DFT (r2SCAN) predicts that the (10-14) PbMgS2 surface (R-3m) has an E_surf of 0.28 J m-2.
DFT (r2SCAN) gives the (113) Zr2CoGa8 surface (P4/mmm) (spin polarization neglected) an E_surf of 0.93 J m-2.
DFT (r2SCAN) predicts that the (110) Mo surface has an E_surf of 3.04 J m-2. Experiment gives Mo (Im-3m) a mean surface energy of 1.96 J/m² (at melting point).
DFT (r2SCAN) gives the (100) Cs4MgBi2 surface (Pbca) an E_surf of 0.21 J m-2.
DFT (r2SCAN) predicts that the (10-17) Zr3Os4Al surface (R-3m) has an E_surf of 2.77 J m-2.
DFT (r2SCAN) predicts that the (70-71) surface of ZrNb6 (R-3) has an E_surf of 2.29 J m-2.
DFT (PBEsol) predicts that the (21-30) MoZn2 surface (P6_3/mmc) has an E_surf of 2.02 J m-2.
DFT (r2SCAN) gives the (110) Zr3Ti5Re surface (P1) an E_surf of 1.99 J m-2.
DFT (r2SCAN) gives the (114) Ba3Ag4Ga4 surface (Immm) an E_surf of 0.60 J m-2.
DFT (r2SCAN) predicts that the (310) surface of stishovite (SiO2) (P42/mnm) has an E_surf of 1.66 J m-2. Measurements on SiO2 (amorphous) find a mean surface energy of 0.259 J/m² (296 K, heat of solution).
DFT (r2SCAN) predicts that the (20-25) Ta6Zn7 surface (R-3m) has an E_surf of 2.41 J m-2.
r2SCAN+rVV10 gives the (10-10) In4AsP3 surface (P6_3mc) an E_surf of 0.69 J m-2.
DFT (r2SCAN) gives the (110) LiY2Au6 surface (I4/mmm) an E_surf of 0.82 J m-2.
r2SCAN+rVV10 predicts that the (11-21) GaAl2Si2As3 surface (P6_3mc) (remark: may be polar) has an E_surf of 1.14 J m-2.
DFT (r2SCAN) predicts that the (120) Pt5Si3 surface (Pbam) (remark: perhaps lowered by a distortion) has an E_surf of 1.25 J m-2.
DFT (PBEsol) gives the (100) surface of LiDy2Rh (Fm-3m) an E_surf of 0.92 J m-2.
DFT (r2SCAN) gives the (100) surface of Be4Pd2Se5S (P-4m2) (remark: may be polar) an E_surf of 0.74 J m-2.
DFT (r2SCAN) predicts that the (0001) MgHfS3 surface (R3c) (remark: may be polar) has an E_surf of 0.74 J m-2.
DFT (r2SCAN) gives the (0001) VTc6Ge surface (P-6m2) an E_surf of 2.05 J m-2.
r2SCAN+rVV10 predicts that the (210) surface of Tl3AsS3 (P213) has an E_surf of 0.39 J m-2.
r2SCAN+rVV10 gives the (01-13) PtSeS surface (P3m1) (remark: may be polar) an E_surf of 0.67 J m-2.
r2SCAN+rVV10 predicts that the (110) Ge3SiS8 surface (P-4) has an E_surf of 0.64 J m-2.
r2SCAN+rVV10 gives the (11-1) surface of (NS2)(AsF6) (C2/m) an E_surf of 0.15 J m-2.
DFT (r2SCAN) gives the (101) surface of orthorhombic-I ZrO2 (Pbca) an E_surf of 1.54 J m-2. When ZrO2 (monoclinic, P21/c) is measured, the mean surface energy is 2.9 J/m² (surface enthalpy, hydrated surface, averaged over facets, calorimetry on nanoparticles).